Simulation summary

zinc-blende BN, Cr_B, charge -2, spin 5/2, about Td symmetry, nucleus: B with 4 N at 1.55 to 1.57 Å, 3.61 Å from the atom with the most spin, mean of 6 alike by PBEsol on HSE06 geometries => isotropic ¹¹B hyperfine coupling a -0.10 MHz, axial ¹¹B hyperfine coupling b (A∥ = a + 2b) 0.44 MHz, quadrupole coupling eQVzz/h of ¹¹B -0.22 MHz, net spin on the atom (in its Voronoi cell) 0.007 electrons